At the r2SCAN+D3(BJ) level, Mo4S4SeTe3 (space group No. 6) ((001)-plane biaxial strain: +1%, cell clamped out of plane) shows a hole effective mass (harmonic mean over directions) of 1.082 m_e, a strain energy per atom of 2.705 meV atom⁻¹ and an average in-plane normal stress (+ tensile, − compressive) of 2.123 GPa.
According to GGA-PBE, V2MgO6 (space group No. 12) (+1.6% uniaxial strain parallel to [100]) has a hole effective mass (harmonic mean over directions) of 3.275 m_e.
According to DFT-LDA, CdMgTe2 (space group No. 156) (+4.5% [1-100]/[0001] shear strain) has a hole effective mass (harmonic mean over directions) of 0.256 m_e, a strain energy per atom of 2.368 meV atom⁻¹ and a shearing stress (τ) of 0.476 GPa.
According to PBE+D3, CuAu-ordered Ga2PAs (under biaxial strain of +1.6% in the (001) plane) has a hole effective mass (harmonic mean over directions) of 0.106 m_e, a strain energy per atom of 4.155 meV atom⁻¹ and an average in-plane normal stress (+ tensile, − compressive) of 1.848 GPa.
At the r²SCAN level, beta-K2CO3 (space group C2/c) (+1.5% uniaxial strain along [010], other dimensions held) (remark: doubtful) shows a hole effective mass (harmonic mean over directions) of 4.824 m_e.
According to PBE+D3(BJ), Zn2Mg2TeSe3 (space group No. 42) ((001)-plane biaxial strain: +1.5%, cell clamped out of plane) has a hole effective mass (harmonic mean over directions) of 0.349 m_e.
At the GGA-PBEsol level, TiSi2O6 (space group No. 21) (at 2 GPa) shows a hole effective mass (harmonic mean over directions) of 2.021 m_e.
At the GGA-PBEsol level, SbFeO3 (space group No. 161) (remark: doubtful) shows a hole effective mass (harmonic mean over directions) of 6.551 m_e.
According to PBE+U, CaFe2TiO6 (space group R3) (remark: doubtful) has a hole effective mass (harmonic mean over directions) of 3.157 m_e.
At the r²SCAN level, orthorhombic FeS2 (-0.8% uniaxial strain parallel to [001]) shows a hole effective mass (harmonic mean over directions) of 0.789 m_e, a strain energy per atom of 0.894 meV atom⁻¹ and a σ (uniaxial, tension positive) of -2.251 GPa.
According to r²SCAN, Ca3SiTe (space group No. 187) has a hole effective mass (harmonic mean over directions) of 0.156 m_e.
According to GGA-PBEsol, Zn3BeS4 (space group No. 156) (under biaxial strain of +1% in the (11-20) plane) has a hole effective mass (harmonic mean over directions) of 0.508 m_e, a strain energy per atom of 1.499 meV atom⁻¹ and an average in-plane normal stress (+ tensile, − compressive) of 1.503 GPa.
According to GGA-PBEsol, Pb2ZrTiO6 (space group P4mm) (+2.4% biaxial strain in the (001) plane, other dimensions held) has a hole effective mass (harmonic mean over directions) of 0.577 m_e.
In experiments on unstrained GaAs (zincblende, F-43m), the hole mass is 0.45 m_e. According to GGA-PBEsol, GaAs (under biaxial strain of -3% in the (001) plane) has a hole effective mass (harmonic mean over directions) of 0.075 m_e, a strain energy per atom of 15.62 meV atom⁻¹ and an average in-plane normal stress (+ tensile, − compressive) of -3.739 GPa.
At the RPBE level, Zn3CaO4 (space group No. 38) (remark: doubtful) shows a hole effective mass (harmonic mean over directions) of 0.710 m_e.
According to SCAN, defect chalcopyrite Ga2HgS4 (+1% uniaxial strain parallel to [001]) has a hole effective mass (harmonic mean over directions) of 0.415 m_e.